compound, space group, case, functional, d_NN(Ru–Ga) at q = 0 [angstrom]
GaAlSb2, P-4m2, "interstitial Ru, an ordered alloy", r²SCAN+rVV10, 2.62